Simulation summary

Formula; Space group; System; Method; Remark; Result
TaNb3Se2; P4mm; +3% biaxial strain in the (001) plane; r2SCAN+D3(BJ); -; minimum optical phonon frequency ω_min at the Γ point (imaginary modes negative) 52.35 1/cm
Pt₂SSe; P4̄m2; -3% [110] uniaxial strain, lateral dimensions fixed; PBEsol; -; minimum optical phonon frequency ω_min at the Γ point (imaginary modes negative) 97.01 1/cm
γ′-Pt₃Al; -; -; WC; -; minimum optical phonon frequency ω_min at the Γ point (imaginary modes negative) 99.99 1/cm
SnZrCl₆; R3̄; -; r2SCAN; -; minimum optical phonon frequency ω_min at the Γ point (imaginary modes negative) 39.54 1/cm
antiperovskite Y₃AlC; -; -; AM05; doubtful: differences from other cells or methods may come from unequal k-meshes, smearings or other settings; minimum optical phonon frequency ω_min at the Γ point (imaginary modes negative) 103.6 1/cm
BaCa2SeO6; R-3; -; HSE06; -; minimum optical phonon frequency ω_min at the Γ point (imaginary modes negative) 92.70 1/cm
alpha-ThSi2-type LaSi₂; -; -; MACE-MPA-0 (machine-learned potential); -; minimum optical phonon frequency ω_min at the Γ point (imaginary modes negative) 100.9 1/cm
Ca3GeO5; P-43m; -; PBEsol; -; "minimum optical phonon frequency ω_min at the Γ point (imaginary modes negative) 152.4 1/cm; average high-frequency dielectric constant 3.609; directionally averaged long-wavelength refractive index 1.900; Δn (ne − no) 0.000"
Al2ZnGeO6; R3; on the lattice of Sc2ZnGeO6; r2SCAN; -; minimum optical phonon frequency ω_min at the Γ point (imaginary modes negative) 48.06 1/cm
Ca₂AuN; R3m; -; PBEsol; -; minimum optical phonon frequency ω_min at the Γ point (imaginary modes negative) 78.97 1/cm
Mg₂LaS₃; P3̄m1; -; HSE06; -; minimum optical phonon frequency ω_min at the Γ point (imaginary modes negative) 107.4 1/cm
AuSn2Sb; R-3m; -; HSE06; -; minimum optical phonon frequency ω_min at the Γ point (imaginary modes negative) 67.23 1/cm